Computed values

Compound; Space group; Case; Functional; Remark; Result; experiment
Ho2Mn3Pd3; P63/mmc; -; DFT (PBE); -; formation energy -0.27 eV per atom; -
ordered Ga0.5Al0.5As; Pmn21; -; DFT (PBE); -; "crystallographic density Dx 4.327 g/cm^3; nearest-neighbor distance averaged over all atoms 2.481 angstrom; unit-cell parameter a 4.050 angstrom; b 7.010 angstrom; c 6.665 angstrom; ⟨dNN⟩ (As site, 4-fold coordination) 2.486 angstrom"; -
TaCrN2; P-6m2; -; MACE-MPA-0 (machine-learned potential); -; formation energy -0.68 eV per atom; -
LuScTaNbO8; P2; under biaxial strain of +4.5% in the (010) plane; hybrid DFT (HSE06); -; theoretical energy gap 4.80 eV; -
rock-salt lead monotelluride; Fm-3m; -; DFT (PBE); -; formation energy -0.41 eV per atom; formation enthalpy -70.7 kJ/mol (298 K)
chalcopyrite beryllium silicon nitride; -; under uniaxial strain of -1.2% in the [001] direction; DFT (PBE); -; "unit-cell parameter a 4.089 angstrom; c 8.069 angstrom; crystallographic density Dx 3.205 g/cm^3; nearest-neighbor distance averaged over all atoms 1.758 angstrom; minimum first-shell distance around Be 1.774 angstrom; longest center-to-vertex distance in the Be coordination polyhedron 1.774 angstrom"; unstrained BeSiN2 (wurtzite, P63mc): density 3.24 g/cm³ (calculated from lattice parameters, X-ray)
orthorhombic zinc germanium dinitride; -; -; SCAN; -; theoretical energy gap 2.23 eV; band gap 3.3 eV (orthorhombic, direct)
CuAlSn2O6; R3; -; AM05; doubtful: it includes the strain energy of another functional's geometry; formation energy -1.60 eV per atom; -
Ba2MnFeO6; P4/mmm; -; DFT (PBEsol); -; atomic volume 11.9 Å³ per atom; -
LiV2O4; P21/m; -; DFT (PBE); -; "minimum first-shell distance around O 1.904 angstrom; longest center-to-vertex distance in the O coordination polyhedron 2.201 angstrom"; -
B4N3As; Pmm2; -; PBE+D3(BJ); -; "crystallographic density Dx 3.058 g/cm^3; nearest-neighbor distance averaged over all atoms 1.530 angstrom; unit-cell parameter a 2.710 angstrom; b 6.636 angstrom; c 4.837 angstrom; ⟨dNN⟩ (As site, 3-fold coordination) 1.777 angstrom"; -
NbWSi4; Amm2; under biaxial strain of +1.2% in the (010) plane; DFT (r2SCAN); -; "unit-cell parameter a 4.097 angstrom; b 3.275 angstrom; c 12.93 angstrom; crystallographic density Dx 7.448 g/cm^3; nearest-neighbor distance averaged over all atoms 2.606 angstrom; minimum first-shell distance around Si 2.573 angstrom"; -
Sc2YGaAs4; Pmmm; external pressure of 5 GPa; rSCAN; -; D(E) averaged from about 0.2 eV below to about 0.2 eV above EF 0.142 states/eV per atom; -
Fe2Pt3Ni3; P4mm; under uniaxial strain of +1% in the [001] direction; DFT (PBEsol); doubtful; magnetic moment per atom 0.61 Bohr magnetons per atom; -
NiCr3C4; Pmmm; -; DFT (PBE); -; "D(E) averaged from about 0.2 eV below to about 0.2 eV above EF 0.588 states/eV per atom; spin polarization P close to the Fermi level 3.90 %; largest atomic spin magnetic moment 1.301 μ_B"; -
GaHg; P213; with the lattice vectors of AgHg; rev-vdW-DF2; -; D(E) averaged from about 0.2 eV below to about 0.2 eV above EF 0.410 states/eV per atom; -
ordered InP0.5As0.5; P-4m2; external pressure of 0.5 GPa; GW (G₀W₀@PBE); -; theoretical Eg (direct) 0.663 eV; -
InGa2P3; P3m1; -3% [0001] uniaxial strain, lateral dimensions fixed; HSE06@PBE; -; theoretical energy gap 1.80 eV; -
MnVP2; Pmn21; -; AM05; -; D(E) averaged from about 0.2 eV below to about 0.2 eV above EF 0.751 states/eV per atom; -
calcite-type InBO3; R-3c; -; DFT (PBEsol); -; theoretical energy gap 2.59 eV; band gap 5.3 eV (calcite type, powder)
cubic strontium disilicide; -; -; DFT (PBE); -; lowest zone-centre optic mode frequency (negative when imaginary) 61.80 cm⁻¹; -
tetragonal perovskite barium metatitanate; -; -; GLLB-SC; -; theoretical Eg (direct) 4.008 eV; smallest direct gap 3.05 eV (tetragonal, single crystal, 298 K, from k^2 extrapolation, optical absorption edge)
TlNa2AgO2; I4mm; -; DFT (PBEsol); -; lowest zone-centre optic mode frequency (negative when imaginary) 39.98 cm⁻¹; -
MnCl2; C2/m; -3.6% biaxial strain in the (001) plane; rVV10; -; "largest atomic spin magnetic moment 4.299 μ_B; ΔE vs. the undeformed cell 14.61 meV per atom; average of the two in-plane principal stresses (tension taken as positive) -2.998 GPa"; -
RbBr2Cl; P4/mmm; -; RPBE; -; theoretical energy gap 1.73 eV; -
HgZrH6; R-3m; -; DFT (PBEsol); -; "crystallographic density Dx 7.529 g/cm^3; nearest-neighbor distance averaged over all atoms 2.012 angstrom; unit-cell parameter a 3.212 angstrom; c 22.05 angstrom; ⟨dNN⟩ (Hg site, 8-fold coordination) 2.518 angstrom"; -
HgTe5; Pmna; -; DFT (PBEsol); doubtful; D(E) averaged from about 0.4 eV below to about 0.4 eV above EF 0.480 states/eV per atom; -
ordered Ge0.25Si0.75O2; P3; under biaxial strain of -2.4% in the (0001) plane; PBE0@PBE; -; theoretical energy gap 7.48 eV; -
CsCl-type caesium bromide; Pm-3m; under biaxial strain of -1.2% in the (110) plane; DFT (LDA); -; "ΔE vs. the undeformed cell 1.483 meV per atom; average of the two in-plane principal stresses (tension taken as positive) -0.572 GPa"; -
L12 Fe3Pt; -; external pressure of 12 GPa; DFT (PBE); -; "D(E) averaged from about 0.2 eV below to about 0.2 eV above EF 1.103 states/eV per atom; spin polarization P close to the Fermi level -40.57 %; largest atomic spin magnetic moment 2.604 μ_B"; Fe3Pt (ordered fcc, Pm-3m) at ambient pressure: ordered moment 2.7 μB (for Fe)
Sb (elemental antimony); Fm-3m; -; DFT (LDA); -; "DOS(EF) 0.690 states/eV per atom; avg. Fermi velocity vF 14.07 10⁵ m/s"; -
ZrSiO4; Cmmm; -; GW (G₀W₀@PBE); -; theoretical Eg (direct) 3.179 eV; -